Relaxed structures from a DFT study of N2 adsorbed on bare TiN(111), ending in Ti

They can include metastable forms and reference structures, such as a clean host or a free molecule. Learned potentials proposed many of the starting structures, and made any amorphous part.

A slab (N38O12Ti48, net moment 6.7 μB), relaxed in r2SCAN+rVV10 with the first 48 atoms held:
98
Lattice="10.3475 0 0 -5.1737 8.9612 0 0 0 25" pbc="T T F"
O 1.725 0 5
O 6.898 0 5
O -0.862 1.494 5
O 4.311 1.494 5
O 1.725 2.987 5
O 6.898 2.987 5
O -0.862 4.481 5
O 4.311 4.481 5
O -3.449 5.974 5
O 1.725 5.974 5
O -0.862 7.468 5
O 4.311 7.468 5
Ti 3.449 0 5.95
Ti 8.623 0 5.95
Ti 0.862 1.494 5.95
Ti 6.036 1.494 5.95
Ti -1.725 2.987 5.95
Ti 3.449 2.987 5.95
Ti 0.862 4.481 5.95
Ti 6.036 4.481 5.95
Ti -1.725 5.974 5.95
Ti 3.449 5.974 5.95
Ti -4.311 7.468 5.95
Ti 0.862 7.468 5.95
N 0 0 7.17
N 5.174 0 7.17
N 2.587 1.494 7.17
N 7.761 1.494 7.17
N 0 2.987 7.17
N 5.174 2.987 7.17
N -2.587 4.481 7.17
N 2.587 4.481 7.17
N 0 5.974 7.17
N 5.174 5.974 7.17
N -2.587 7.468 7.17
N 2.587 7.468 7.17
Ti 1.725 0 8.389
Ti 6.898 0 8.389
Ti -0.862 1.494 8.389
Ti 4.311 1.494 8.389
Ti 1.725 2.987 8.389
Ti 6.898 2.987 8.389
Ti -0.862 4.481 8.389
Ti 4.311 4.481 8.389
Ti -3.449 5.974 8.389
Ti 1.725 5.974 8.389
Ti -0.862 7.468 8.389
Ti 4.311 7.468 8.389
N 3.451 0.002 9.628
N 8.615 0.003 9.626
N 0.868 1.499 9.619
N 6.03 1.49 9.637
N 3.457 2.996 9.627
N 8.624 2.977 9.628
N 0.864 4.486 9.624
N 6.038 4.479 9.626
N -1.717 5.971 9.627
N 3.45 5.99 9.627
N -4.306 7.467 9.618
N 0.855 7.478 9.638
Ti 10.323 0 10.825
Ti 5.134 0.001 10.9
Ti 2.606 1.51 10.851
Ti 7.74 1.472 10.886
Ti 0.013 2.992 10.856
Ti 5.184 2.995 10.872
Ti 2.592 4.494 10.858
Ti 7.764 4.469 10.856
Ti 0.009 5.967 10.869
Ti 5.184 5.973 10.856
Ti -2.565 7.454 10.852
Ti 2.569 7.492 10.885
N 1.704 0.004 11.972
N 6.909 0.005 12.129
N -0.86 1.492 12.073
N 4.298 1.48 12.117
N 1.739 3.014 12.057
N 6.903 2.977 12.095
N -0.859 4.487 12.08
N 4.315 4.483 12.081
N -3.434 5.953 12.056
N 1.728 5.992 12.096
N -0.871 7.488 12.115
N 4.315 7.477 12.074
Ti 0.877 1.5 13.215
Ti 6.04 1.482 13.219
Ti -1.715 3.006 13.191
Ti 3.445 2.986 13.187
Ti 0.871 4.476 13.2
Ti 6.047 4.502 13.201
Ti -1.726 5.994 13.186
Ti 3.46 5.974 13.192
Ti -4.29 7.478 13.215
Ti 0.865 7.496 13.219
Ti 8.827 0.006 13.339
Ti 3.224 0.007 13.36
N 0.159 0.006 14.436
N 1.505 0.011 14.556

A slab (N38O12Ti48, net moment 3.5 μB), relaxed in rev-vdW-DF2 with the first 48 atoms held:
98
Lattice="10.362 0 0 -5.181 8.9737 0 0 0 25.035" pbc="T T F"
O 1.727 0 5.007
O 6.908 0 5.007
O -0.863 1.496 5.007
O 4.317 1.496 5.007
O 1.727 2.991 5.007
O 6.908 2.991 5.007
O -0.863 4.487 5.007
O 4.317 4.487 5.007
O -3.454 5.982 5.007
O 1.727 5.982 5.007
O -0.863 7.479 5.007
O 4.317 7.479 5.007
Ti 3.454 0 5.958
Ti 8.635 0 5.958
Ti 0.863 1.496 5.958
Ti 6.045 1.496 5.958
Ti -1.727 2.991 5.958
Ti 3.454 2.991 5.958
Ti 0.863 4.487 5.958
Ti 6.045 4.487 5.958
Ti -1.727 5.982 5.958
Ti 3.454 5.982 5.958
Ti -4.317 7.479 5.958
Ti 0.863 7.479 5.958
N 0 0 7.18
N 5.181 0 7.18
N 2.591 1.496 7.18
N 7.772 1.496 7.18
N 0 2.991 7.18
N 5.181 2.991 7.18
N -2.591 4.487 7.18
N 2.591 4.487 7.18
N 0 5.982 7.18
N 5.181 5.982 7.18
N -2.591 7.479 7.18
N 2.591 7.479 7.18
Ti 1.727 0 8.401
Ti 6.908 0 8.401
Ti -0.863 1.496 8.401
Ti 4.317 1.496 8.401
Ti 1.727 2.991 8.401
Ti 6.908 2.991 8.401
Ti -0.863 4.487 8.401
Ti 4.317 4.487 8.401
Ti -3.454 5.982 8.401
Ti 1.727 5.982 8.401
Ti -0.863 7.479 8.401
Ti 4.317 7.479 8.401
N 3.461 0.009 9.638
N 0.865 1.501 9.637
N 6.046 1.494 9.637
N -1.72 2.986 9.638
N 3.455 3.007 9.639
N 0.856 4.497 9.649
N 6.051 4.485 9.631
N -1.722 5.984 9.641
N 3.445 5.986 9.637
N -4.312 7.485 9.631
N 0.857 7.474 9.649
N 3.454 8.964 9.639
Ti 5.156 5.982 10.837
Ti 0.012 0.006 10.869
Ti 5.189 0.004 10.883
Ti 2.596 1.511 10.872
Ti 7.776 1.482 10.87
Ti 0.007 2.989 10.881
Ti 5.191 2.988 10.869
Ti -2.568 4.472 10.866
Ti 2.574 4.511 10.898
Ti -0.035 5.983 10.919
Ti -2.569 7.496 10.866
Ti 2.571 7.457 10.9
N 6.888 5.986 11.989
N 1.742 0.028 12.086
N -0.859 1.498 12.105
N 4.322 1.5 12.105
N 1.731 3.008 12.12
N 6.925 2.967 12.085
N 4.32 4.493 12.092
N 4.318 7.478 12.091
N 1.73 8.962 12.121
N -0.876 4.507 12.153
N 1.744 5.987 12.168
N -0.88 7.464 12.153
Ti 3.452 0.008 13.192
Ti 8.642 0.016 13.202
Ti 0.871 1.494 13.204
Ti 6.053 1.51 13.205
Ti -1.727 2.999 13.191
Ti 3.463 2.991 13.203
Ti 0.868 4.504 13.224
Ti 6.062 4.503 13.211
Ti -4.306 7.475 13.212
Ti 0.866 7.473 13.226
Ti 3.662 5.988 13.345
Ti -1.953 5.989 13.373
N 5.354 5.988 14.468
N 6.703 5.992 14.573

A slab (N38O12Ti48, net moment 2.9 μB), relaxed in vdW-DF2 with the first 48 atoms held:
98
Lattice="10.6041 0 0 -5.3021 9.1834 0 0 0 25.62" pbc="T T F"
O 1.768 0 5.124
O 7.069 0 5.124
O -0.883 1.531 5.124
O 4.418 1.531 5.124
O 1.768 3.061 5.124
O 7.069 3.061 5.124
O -0.883 4.592 5.124
O 4.418 4.592 5.124
O -3.535 6.122 5.124
O 1.768 6.122 5.124
O -0.883 7.653 5.124
O 4.418 7.653 5.124
Ti 3.534 0 6.098
Ti 8.837 0 6.098
Ti 0.883 1.531 6.098
Ti 6.186 1.531 6.098
Ti -1.768 3.061 6.098
Ti 3.534 3.061 6.098
Ti 0.883 4.592 6.098
Ti 6.186 4.592 6.098
Ti -1.768 6.122 6.098
Ti 3.534 6.122 6.098
Ti -4.418 7.653 6.098
Ti 0.883 7.653 6.098
N 0 0 7.348
N 5.302 0 7.348
N 2.651 1.531 7.348
N 7.953 1.531 7.348
N 0 3.061 7.348
N 5.302 3.061 7.348
N -2.651 4.592 7.348
N 2.651 4.592 7.348
N 0 6.122 7.348
N 5.302 6.122 7.348
N -2.651 7.653 7.348
N 2.651 7.653 7.348
Ti 1.768 0 8.597
Ti 7.069 0 8.597
Ti -0.883 1.531 8.597
Ti 4.418 1.531 8.597
Ti 1.768 3.061 8.597
Ti 7.069 3.061 8.597
Ti -0.883 4.592 8.597
Ti 4.418 4.592 8.597
Ti -3.535 6.122 8.597
Ti 1.768 6.122 8.597
Ti -0.883 7.653 8.597
Ti 4.418 7.653 8.597
N 3.541 0.007 9.86
N 0.885 1.533 9.857
N 6.188 1.531 9.858
N -1.761 3.058 9.859
N 3.536 3.075 9.86
N 0.876 4.601 9.871
N 6.19 4.59 9.852
N -1.765 6.124 9.863
N 3.529 6.125 9.862
N 0.877 7.648 9.872
N -4.414 7.659 9.853
N 3.535 9.174 9.861
Ti 0.012 0.003 11.119
Ti 5.316 0.013 11.126
Ti 2.656 1.546 11.122
Ti 7.958 1.517 11.119
Ti 0.012 3.049 11.125
Ti 5.312 3.061 11.119
Ti -2.626 4.579 11.118
Ti 5.278 6.122 11.095
Ti -2.627 7.667 11.118
Ti 2.631 4.62 11.151
Ti -0.048 6.122 11.172
Ti 2.628 7.628 11.153
N 7.048 6.125 12.268
N 1.781 0.027 12.363
N -0.879 1.534 12.387
N 4.423 1.533 12.388
N 7.084 3.037 12.362
N 1.771 3.077 12.403
N -0.892 4.611 12.431
N 4.418 4.596 12.375
N 1.777 6.126 12.449
N -0.895 7.639 12.432
N 4.417 7.653 12.375
N 1.771 9.172 12.404
Ti 8.845 0.022 13.505
Ti 0.889 1.523 13.513
Ti 6.192 1.55 13.513
Ti -1.769 3.083 13.489
Ti 3.544 3.054 13.505
Ti 0.889 4.609 13.525
Ti 6.201 4.591 13.538
Ti 0.887 7.646 13.526
Ti -4.41 7.666 13.538
Ti -1.77 9.175 13.49
Ti -2.046 6.128 13.733
Ti 3.755 6.126 13.675
N 5.47 6.127 14.791
N 6.831 6.131 14.92

A slab (N38O12Ti48, net moment 4.9 μB), relaxed in RPBE with the first 48 atoms held:
98
Lattice="10.4686 0 0 -5.2343 9.066 0 0 0 25.2925" pbc="T T F"
O 1.745 0 5.059
O 6.979 0 5.059
O -0.872 1.512 5.059
O 4.361 1.512 5.059
O 1.745 3.022 5.059
O 6.979 3.022 5.059
O -0.872 4.533 5.059
O 4.361 4.533 5.059
O -3.489 6.044 5.059
O 1.745 6.044 5.059
O -0.872 7.555 5.059
O 4.361 7.555 5.059
Ti 3.489 0 6.02
Ti 8.724 0 6.02
Ti 0.872 1.512 6.02
Ti 6.107 1.512 6.02
Ti -1.745 3.022 6.02
Ti 3.489 3.022 6.02
Ti 0.872 4.533 6.02
Ti 6.107 4.533 6.02
Ti -1.745 6.044 6.02
Ti 3.489 6.044 6.02
Ti -4.361 7.555 6.02
Ti 0.872 7.555 6.02
N 0 0 7.254
N 5.234 0 7.254
N 2.617 1.512 7.254
N 7.852 1.512 7.254
N 0 3.022 7.254
N 5.234 3.022 7.254
N -2.617 4.533 7.254
N 2.617 4.533 7.254
N 0 6.044 7.254
N 5.234 6.044 7.254
N -2.617 7.555 7.254
N 2.617 7.555 7.254
Ti 1.745 0 8.487
Ti 6.979 0 8.487
Ti -0.872 1.512 8.487
Ti 4.361 1.512 8.487
Ti 1.745 3.022 8.487
Ti 6.979 3.022 8.487
Ti -0.872 4.533 8.487
Ti 4.361 4.533 8.487
Ti -3.489 6.044 8.487
Ti 1.745 6.044 8.487
Ti -0.872 7.555 8.487
Ti 4.361 7.555 8.487
N 3.497 0.009 9.737
N 0.874 1.516 9.736
N 6.108 1.51 9.737
N -1.737 3.018 9.737
N 3.491 3.038 9.738
N 0.865 4.543 9.749
N 6.112 4.532 9.73
N -1.741 6.046 9.741
N 3.482 6.047 9.738
N -4.356 7.562 9.731
N 0.866 7.551 9.749
N 3.49 9.056 9.739
Ti 0.013 0.005 10.982
Ti 5.244 0.007 10.995
Ti 2.623 1.526 10.985
Ti 7.856 1.498 10.982
Ti 0.008 3.017 10.993
Ti 5.245 3.02 10.982
Ti -2.594 4.517 10.98
Ti 2.599 4.56 11.013
Ti -0.041 6.045 11.031
Ti 5.208 6.044 10.951
Ti 2.596 7.532 11.014
Ti -2.596 7.573 10.98
N 6.96 6.048 12.116
N 1.761 0.027 12.21
N -0.867 1.514 12.228
N 4.367 1.515 12.229
N 1.749 3.039 12.245
N 6.995 2.999 12.208
N 4.364 4.54 12.219
N 4.363 7.555 12.218
N 1.749 9.055 12.245
N -0.884 4.553 12.275
N 1.758 6.049 12.288
N -0.888 7.542 12.275
Ti 3.488 0.007 13.324
Ti 8.732 0.02 13.332
Ti 0.881 1.508 13.339
Ti 6.116 1.529 13.339
Ti -1.745 3.033 13.323
Ti 3.499 3.02 13.333
Ti 0.876 4.554 13.356
Ti 6.125 4.554 13.352
Ti 0.875 7.549 13.357
Ti -4.35 7.55 13.351
Ti -1.977 6.051 13.509
Ti 3.71 6.05 13.485
N 5.409 6.05 14.623
N 6.762 6.055 14.735
